| Formula | Symmetry | System | Functional | Remark | Interaction energy of the pair (negative for attraction) [eV] |
|---|---|---|---|---|---|
| rhombohedral Zr₆N₇Br | No. 146 | middle pair | HSE06 | doubtful: it includes the strain energy of another functional's geometry | -4.310 |
| monoclinic Ba-La-Au-Bi compound Ba₉LaAu₄Bi₂ | No. 12 | middle pair | PBEsol | doubtful | 0.034 |
| tetragonal Co-Rh-Al compound CoRh₇Al₈ | No. 139 | close pair | optB88-vdW | doubtful: it includes the strain energy of another functional's geometry | -0.049 |
| triclinic Mg₇ReP₄N₁₂ | No. 1 | far pair | TM | doubtful: it includes the strain energy of another functional's geometry | 0.244 |
| monoclinic Ba₃AlSb₂SO₈ | No. 8 | middle pair | PET-MAD-S 1.6 (machine-learned potential) | doubtful: the cells may differ in a second way, such as a distortion that only some of them made, so their differences needn't come from the stated change | -1.435 |
| AlPd11Sn4 | Amm2 | close pair | PBEsol | doubtful | 0.741 |
| monoclinic niobium palladium selenide (Nb₅PdSe₈) | No. 6 | middle pair | GFN1-xTB (tight binding) | doubtful: it includes the strain energy of another functional's geometry | 0.603 |
| monoclinic BeAl₆P₂As₅ | No. 5 | close pair | GFN1-xTB (tight binding) | doubtful: it includes the strain energy of another functional's geometry | 0.213 |
| Mg2Ga10B3N3P12 | P1 | close pair | PBEsol | doubtful: the cells may differ in a second way, such as a distortion that only some of them made, so their differences needn't come from the stated change | 1.733 |
| orthorhombic Ti₇WSn₂C₄P₂ | No. 39 | far pair | PET-OMAD-S (machine-learned potential) | - | 0.047 |
| triclinic Se₁₈S₈I | No. 1 | close pair | BEEF-vdW | doubtful: it includes the strain energy of another functional's geometry | -0.981 |
| rhombohedral ruthenium lead boride (Ru₈PbB₉) | No. 160 | close pair | r2SCAN | doubtful: the cell, or its vacuum, may be too small for this result | -3.788 |
| triclinic Ba₄Mg₂AsO₅ | No. 1 | far pair | LDA | doubtful: it includes the strain energy of another functional's geometry | -3.347 |
| hexagonal yttrium iridium silicide (Y₄IrSi₇) | No. 187 | middle pair | HSE03 | doubtful: it includes the strain energy of another functional's geometry | 0.942 |
| Ti4In9Hg | Pm | close pair | HSE06 | doubtful: it includes the strain energy of another functional's geometry | -0.018 |
| Co25Pb2 | Immm | close pair | HSE06 | doubtful: it includes the strain energy of another functional's geometry | -0.363 |
| Ti4CoRu5Ir2Al4 | I4mm | far pair | r2SCAN+SOC | doubtful: it includes the strain energy of another functional's geometry | 0.204 |
| orthorhombic Sr₄Sn₂PO₇ | No. 35 | far pair | HSE06 | doubtful: it includes the strain energy of another functional's geometry | -0.851 |
| orthorhombic Ni₁₁AsSi₄ | No. 40 | far pair | SevenNet-l3i5 (machine-learned potential) | - | 0.020 |
| monoclinic Ga₂Al₅SiP₂Sb₆ | No. 8 | close pair | BEEF-vdW | doubtful: it includes the strain energy of another functional's geometry | -0.301 |
| Hf9BiSi5 | C2/m | far pair | HSE06 | doubtful: it includes the strain energy of another functional's geometry | -0.062 |
| monoclinic Pd₇PtGe₄Si₄ | No. 8 | close pair | HSE06 | doubtful: it includes the strain energy of another functional's geometry | -0.068 |
| triclinic Ga₇HgP₄As₄ | No. 1 | close pair | r2SCAN | - | -0.224 |
| monoclinic Mg₃Zn₁₈S₉P₂Te₁₀ | No. 8 | far pair | optPBE-vdW | doubtful: it includes the strain energy of another functional's geometry | 0.009 |
| orthorhombic Sc-Mo-Cr-Co compound Sc₂Mo₂Cr₇Co | No. 35 | close pair | HSE06 | doubtful: it includes the strain energy of another functional's geometry | -0.265 |
| triclinic Cu₄Zn₂Sn₂CSe₇ | No. 1 | close pair | PBEsol | doubtful | 0.057 |
| triclinic In₂Ta₂CO₇ | No. 1 | middle pair | r2SCAN+D3(BJ) | doubtful: it includes the strain energy of another functional's geometry | -0.098 |
| Mg3Pb12Te2S10Se3 | Cm | close pair | r2SCAN | - | -0.081 |
| triclinic Au-Cd-Cu-Zn compound Au₈CdCu₅Zn₂ | No. 2 | middle pair | r2SCAN+SOC | doubtful: it includes the strain energy of another functional's geometry | -0.146 |
| monoclinic hafnium rhenium telluride (Hf₁₃Re₂Te₁₀) | No. 12 | middle pair | TM | doubtful: it includes the strain energy of another functional's geometry | 0.259 |
| trigonal Mg-Zr-Zn-Cu compound Mg₉Zr₃Zn₂Cu₂₂ | No. 157 | far pair | HISS | doubtful: it includes the strain energy of another functional's geometry | -0.025 |
| trigonal Mg₆La₃Zn₃AsP₈ | No. 157 | close pair | HSE06 | doubtful: the cell, or its vacuum, may be too small for this result | 0.014 |